Computed values

Ag3AuTeSe (R3) / optB88-vdW (remark: doubtful: it includes the strain energy of another functional's geometry) / energy of mixing from Ag3AuSe2 and Ag3AuTe2 in the R32 structure: -1.734 meV/atom